Compound; Space group; System; Functional; Remark; Result
delafossite cuprous aluminate; R-3m, No. 166; Na_i defect; a hydrogen-like model (on r²SCAN's band mass); a hydrogen-like estimate; "defect's donor level, below the conduction-band bottom 0.12 eV; defect's deepest level, from the nearer band edge 0.12 eV"
Mg2Ga2SeS4; P-3m1; W on Ga's site; the study of a defect in HSE06 (on r²SCAN+rVV10's structures); -; "defect's donor level by HSE06, below the conduction-band bottom 1.11 eV; defect's deepest level by HSE06, from the nearer band edge 0.23 eV"
Rh6CuAl5; Cmmm, No. 65; -; r²SCAN; -; energy of formation -1.0 eV per atom
AgCu2AsTe4; I-42m; neutral Te vacancy, Te-rich; r²SCAN; -; defect formation energy 1.0 eV
CaPdZn; Pnma, No. 62; -; r²SCAN; -; "shear modulus 25 GPa; Young's modulus 67 GPa"
NH3BH3 (borazane); Cmc2_1, No. 36; -; DD-r²SCANH; -; excess of the least direct gap over the band gap by DD-r2SCANH 0.27 eV
SrZnOS (strontium zinc oxysulfide); P6_3mc, No. 186; -; r²SCAN; -; "shear modulus 34 GPa; Young's modulus 87 GPa"
CuNbO3F; P-1, No. 2; -; r²SCAN; -; "shear modulus 51 GPa; Young's modulus 133 GPa"